DFT results

the gas-phase dissociation Mo(NtBu)Br2⁺ → Mo(NtBu)Br + Br⁺ was studied in ωB97M-V//ωB97X-D3(BJ) (remark: not checked against measurements), where its dissociation energy at 0 K equals 7.38 eV. Within r2SCAN+rVV10, Ta(OEt)5 adsorbed on bare Cu(111) (coverage 0.67 per nm², intact) is found to have a deformation energy of the surface of 0.11 eV, a deformation energy of the adsorbate of 1.11 eV, an interaction energy of the deformed adsorbate and surface of -3.03 eV and a nonlocal dispersion term of the adsorption energy of -1.18 eV. Diffusion of interstitial Mg in beta-Si3N4 (P6_3/m, #176) (path: the lowest for long-range travel along one line, charge +2) was studied in PBEsol (remark: not checked against measurements), where its lowest principal value of the saddle's elastic dipole less the ground state's orientation average (positive if it expands the crystal) equals -0.5 eV, its middle principal value of the saddle's elastic dipole less the ground state's orientation average (positive if it expands the crystal) equals 0.4 eV and its highest principal value of the saddle's elastic dipole less the ground state's orientation average (positive if it expands the crystal) equals 0.4 eV. Within r2SCAN+rVV10//rev-vdW-DF2, the reaction CH3C* → CH3* + C* on Al-terminated θ-CuAl2(001) (remark: not checked against measurements) is found to have a reaction energy (each species adsorbed separately) of 0.74 eV. the Sr3Hf2O7 member of the Ruddlesden-Popper homologous series ((001) film at 0% biaxial strain, space group Cmc21) was studied in DD-PBE0 on r2SCAN+rVV10 geometries (remark: not checked against measurements), where its theoretical band gap equals 6.51 eV. Within r2SCAN-D4//ωB97X-D3(BJ), the gas-phase dissociative ionization e⁻ + AlMe(dmae) → AlMe + dmae⁺ (rearranged) + 2 e⁻ (dmae: 2-dimethylaminoethoxo) (remark: not checked against measurements) is found to have a thermochemical threshold energy at 0 K of 9.24 eV. Al,Sc-codoped polar orthorhombic (Pca2_1) Hf0.5Zr0.5O2 with Al on 3.12% and Sc on 3.12% of the cation sites and compensating vacancies on 1.56% of the O sites (stress-free, one quasi-random Hf15Zr15AlScO63 cell) was studied in r²SCAN (remark: not checked against measurements), where its lattice constant a equals 5.264 Å, its lattice constant b equals 5.048 Å and its lattice constant c equals 5.085 Å. Within r2SCAN+rVV10, Cu_5 adsorbed on Cl-covered α-cristobalite SiO2(101) (4.9 Cl/nm²) (lowest form found, unreacted with the surface) (remark: this method missed its lab check; rests on an intact structure that is metastable against reacting with the surface) is found to have an energy to detach one atom as an isolated adatom of 2.26 eV. Within r²SCAN, an O atom (bonded to 2 In and 2 Zn; 2.66 Å from the defect) at interstitial H (charge +1; as a hydroxyl; nearest metals Ga at 2.5 Å, Zn at 2.5 Å, Zn at 2.5 Å, Zn at 2.6 Å and Ga at 3.0 Å) in a-InGaZnO4 (remark: such values missed their lab check; a learned potential made the glass; the sign means little, as η is near 1) is found to have a quadrupole coupling C_Q of ¹⁷O of 3.27 MHz and a field-gradient asymmetry η of 0.99. the aqueous cleavage of the Si-O bond of Si(OSi(OH)3)F2-OSi(OH)3 (a cluster model of SiO2) by HF (3 further explicit waters, etchant at 1 mol/L, associative path) was studied in r2SCAN-D4/SMD//B3LYP-D4 (remark: this method missed its lab check; in ωB97M-V/SMD it lies below a neighboring minimum, so is no barrier from that side), where its Gibbs energy of the second transition state relative to the separated reactants (H transfer, 25 °C) equals 13.8 kJ/mol. Within rev-vdW-DF2, SiHF3(ads) on Mo3Si(110) with Si termination (remark: this method missed its lab check) is found to have an adsorption energy (negative if bound) of -0.78 eV and a formation energy (against HF(g), SiH4(g) and H2(g)) of -4.69 eV. Within DD-PBE0, N-doped amorphous Ga-Zn-O (one N_O, Ga:Zn = 1:1) (at an O site originally bonded to Ga at 1.83 Å, Ga at 1.88 Å, Zn at 1.99 Å) (remark: a learned potential made the glass; not checked against measurements, and a related check on crystals missed; one site in one model) is found to have a transition level below conduction band (+1/-1) of 1.83 eV and a transition level above valence band (+1/-1) of 2.40 eV. fcc iridium(111) electrodes sandwiching roughly 10 Å of melt-quenched TiN (the lowest in energy of 3 small samples, listed from the bottom up, close-packed rows parallel, the two leads aligned) was studied in PBEsol (remark: the same calculation in r2SCAN missed its lab check; a learned potential made the glass; the film is partly ordered), where its rigid work of separation (at the weakest rigid cut) equals 4.50 J/m², its relaxed work of separation (at the weakest rigid cut) equals 4.27 J/m², its rigid work of separation (between the lower Ir and the TiN) equals 4.67 J/m² and its rigid work of separation (between the TiN and the upper Ir) equals 5.28 J/m². Within r2SCAN with HSE06 band edges, Se on O's site in β-Ga2O3 (C2/m) (on the 4i site with 3 Ga neighbours at a mean 1.91 Å, in the growth that favours it most, with chemical potentials relative to the elements of 0 eV for Se and -2.31 eV for O) (remark: an unsure finite-size correction; not checked against measurements) is found to have a formation energy with Fermi level at valence band top (charge +5) of -3.72 eV, a formation energy with Fermi level at valence band top (charge +4) of -3.52 eV and a formation energy with Fermi level at valence band top (charge +3) of -2.14 eV. Within rev-vdW-DF2, a stack of MoS2, MoS2 and WS2 (bottom to top) in AbA BaB CbC stacking (sites lettered from the bottom, anions in capitals, strained to a common lattice) (remark: not checked against measurements) is found to have a valence band maximum relative to the vacuum above of -5.491 eV and a conduction band minimum relative to the vacuum above of -4.401 eV. Within optB88-vdW//r2SCAN+rVV10, the reaction Ru(chd)(CO)3 → Ru(chd)(CO)3* (between the inhibitors; Ru(chd)(CO)3 = tricarbonyl(1,3-cyclohexadiene)ruthenium) at a full inhibitor layer of trimethoxy(propyl)silane (bound by Si(nPr)(OMe)3 → SiC6H15O3* + ½ H2; 1.9 per nm²) on bare Ru(0001) (1.57 nm² cell) (remark: not checked against measurements; the inhibitors move aside, over an unknown barrier; the top may be a constrained point on the way into the layer) is found to have a transition-state energy (relative to the separated reactants) of 0.57 eV and an activation barrier (from the adsorbed state) of 1.40 eV. an isolated pair of neutral Zn and Xe atoms (lowest electronic state found, spin-unrestricted) was studied in scalar-relativistic r2SCAN, where its expectation value of S² (0.3 Å apart) equals 0.00, its expectation value of S² (0.35 Å apart) equals 0.00, its expectation value of S² (0.4 Å apart) equals 2.00, its expectation value of S² (0.45 Å apart) equals 6.01, its expectation value of S² (0.5 Å apart) equals 6.00 and its expectation value of S² (0.6 Å apart) equals 1.01. AlH(CH3)2* → AlH(CH3)* + CH3* on the Al-terminated γ-TiAl (110) surface was studied in RPBE//rev-vdW-DF2 (remark: this method puts whole depositions too far uphill), where its reaction energy (each species adsorbed separately) equals -0.15 eV. Within PBEsol ΔSCF on r2SCAN+rVV10 geometries, an O atom (in C5H13AlO; bonded to C and Al, and to Si of the surface) of reacted AlMe2(OiPr) (inserted into a surface Ge-Si bond) on Si0.5Ge0.5(100)-(2×1), with one H on each dimer atom (coverage 0.82 per nm²) (remark: its lab check passed, but had no case like this; one random arrangement of the alloy; other products may be lower) is found to have a core-level O 1s binding energy (from the vacuum level of the adsorbate-free surface, calibrated to one measured line) of 537.68 eV. Al on Si's site at the Lomer edge dislocation in Si (Fd-3m) (Burgers vector 1/2⟨110⟩, line along ⟨110⟩, glide plane (001), core structure: 5/7 ring, one defect per 15.4 Å of line) was studied in r²SCAN (remark: the crystal between the cell's cores is strongly sheared), where its distance from Al to its nearest atom (at the core, charge -1) equals 2.48 Å, its Löwdin charge of Al (at the core, charge -1) equals 0.06 e, its distance of its best site from the core's centre (charge -1) equals 3.0 Å and its excess Voronoi volume of its best site in the clean core (charge -1) equals 20.7 %. the homogeneous gas reaction in which Ru(CO)3 oxidatively adds H2O to afford RuH(OH)(CO)3 was studied in transition-state theory with Eckart tunneling on PBE0-D3(BJ)//ωB97X-D3(BJ) (remark: the same calculation in ωB97M-V missed its lab check on rates; overstated, as the saddle lies below the reactants; may be far slower at low pressure), where its log10 of the rate constant in cm³ molecule⁻¹ s⁻¹ (100 °C, high-pressure limit) equals -13.4, its log10 of the rate constant in cm³ molecule⁻¹ s⁻¹ (200 °C, high-pressure limit) equals -13.4, its log10 of the rate constant in cm³ molecule⁻¹ s⁻¹ (300 °C, high-pressure limit) equals -13.4 and its log10 of the rate constant in cm³ molecule⁻¹ s⁻¹ (400 °C, high-pressure limit) equals -13.3. Within r2SCAN+rVV10, EtOH adsorbed on bare GaN(10-10) (coverage 1.01 per nm², intact) (remark: at best metastable, as a reacted form is lower in r2SCAN+rVV10) is found to have a net Bader charge on the adsorbate of -0.03 e and a vacuum level shift on adsorption of -0.54 eV. An O atom (bonded to 4 In; 2.78 Å from the defect) at an O vacancy holding one H (charge +1; as H on metal; the missing O was bonded to 3 In; nearest metals In at 1.9 Å, In at 2.0 Å, In at 2.9 Å, In at 3.6 Å and In at 3.7 Å) in a-In2O3 was studied in r²SCAN (remark: such values missed their lab check; a learned potential made the glass), where its quadrupole coupling C_Q of ¹⁷O equals 2.79 MHz and its field-gradient asymmetry η equals 0.85. Ga on Hf's site in HfZrO4 (Pc) (net spin 2 μB at charge +1 and 1 μB at charge 0, in a metastable form at charge +1) was studied in DD-r2SCAN (remark: the same atoms are lower as another defect; from an extrapolated curve; such values missed their lab check), where its relaxation energy (charge +1, from the geometry of charge 0) equals 1.12 eV and its Huang Rhys factor (charge +1, from the geometry of charge 0) equals 35.